Computed values

[r2SCAN] HgZr(AsO4)2 in C2/m, No. 12: As 4p orbital occupancy per atom = 1.1, DOS-weighted average of E − E_VBM over occupied As 4p states = -4.66 eV, O 2p orbital occupancy per atom = 5.0, DOS-weighted average of E − E_VBM over occupied O 2p states = -2.37 eV
[r2SCAN] Gd3Ni2 in C2/m: Gd 5d orbital occupancy per atom = 2.2, barycentre of the filled part of the Gd 5d band referenced to the Fermi energy = -1.76 eV, Gd 4f orbital occupancy per atom = 7.0, barycentre of the filled part of the Gd 4f band referenced to the Fermi energy = -5.29 eV, Ni 3d orbital occupancy per atom = 8.9, barycentre of the filled part of the Ni 3d band referenced to the Fermi energy = -1.92 eV
[r2SCAN] BaTeO4 in P21/c: O 2p orbital occupancy per atom = 5.1, DOS-weighted average of E − E_VBM over occupied O 2p states = -2.11 eV
[r2SCAN+rVV10] Bi2Cu2ScO4Te2 in I4/mmm, No. 139: Te 5p orbital occupancy per atom = 4.6, barycentre of the filled part of the Te 5p band referenced to the Fermi energy = -3.32 eV
[r2SCAN] Cs2TlRh3F12 in R-3m: Cs 5p orbital occupancy per atom = 5.9, DOS-weighted average of E − E_VBM over occupied Cs 5p states = -6.73 eV, Tl 6s orbital occupancy per atom = 1.9, DOS-weighted average of E − E_VBM over occupied Tl 6s states = -2.61 eV, Tl 6p orbital occupancy per atom = 0.4, DOS-weighted average of E − E_VBM over occupied Tl 6p states = -4.03 eV
[r2SCAN] La2CuHfS5 in Cmc21, No. 36: La 5d orbital occupancy per atom = 1.8, La 4f orbital occupancy per atom = 0.2, barycentre of the filled part of the La 4f band referenced to the Fermi energy = -3.26 eV, Cu 3d orbital occupancy per atom = 9.7, barycentre of the filled part of the Cu 3d band referenced to the Fermi energy = -3.57 eV, Hf 5d orbital occupancy per atom = 2.8
[r2SCAN] La2MgIr2Al in Ibam: La 5d orbital occupancy per atom = 2.2, barycentre of the filled part of the La 5d band referenced to the Fermi energy = -2.37 eV, La 4f orbital occupancy per atom = 0.2, barycentre of the filled part of the La 4f band referenced to the Fermi energy = -1.88 eV, Ir 5d orbital occupancy per atom = 8.2, barycentre of the filled part of the Ir 5d band referenced to the Fermi energy = -2.62 eV
[r2SCAN] IrPtSi4 in I41/amd, No. 141: Ir 5d orbital occupancy per atom = 8.1, barycentre of the filled part of the Ir 5d band referenced to the Fermi energy = -4.21 eV, Pt 5d orbital occupancy per atom = 8.9, barycentre of the filled part of the Pt 5d band referenced to the Fermi energy = -5.25 eV, Si 3p orbital occupancy per atom = 2.7, barycentre of the filled part of the Si 3p band referenced to the Fermi energy = -4.81 eV
[r2SCAN+U] Tl2Mn3F8 in C2/m, No. 12: Tl 6s orbital occupancy per atom = 1.9, DOS-weighted average of E − E_VBM over occupied Tl 6s states = -3.36 eV, Tl 6p orbital occupancy per atom = 0.4, DOS-weighted average of E − E_VBM over occupied Tl 6p states = -4.33 eV, Mn 3d orbital occupancy per atom = 5.1, DOS-weighted average of E − E_VBM over occupied Mn 3d states = -2.06 eV
[r2SCAN] Y3Mg3Co in Fd-3m, No. 227: Y 4d orbital occupancy per atom = 2.2, barycentre of the filled part of the Y 4d band referenced to the Fermi energy = -1.50 eV, Co 3d orbital occupancy per atom = 8.0, barycentre of the filled part of the Co 3d band referenced to the Fermi energy = -1.65 eV
[r2SCAN+rVV10] C12H15NO5 in P21, No. 4: N 2p orbital occupancy per atom = 3.2, DOS-weighted average of E − E_VBM over occupied N 2p states = -5.94 eV
[r2SCAN] TlAg2AlF6 in R-3, No. 148: Tl 6s orbital occupancy per atom = 1.9, DOS-weighted average of E − E_VBM over occupied Tl 6s states = -2.27 eV, Tl 6p orbital occupancy per atom = 0.5, DOS-weighted average of E − E_VBM over occupied Tl 6p states = -3.53 eV, Ag 4d orbital occupancy per atom = 9.9, DOS-weighted average of E − E_VBM over occupied Ag 4d states = -0.59 eV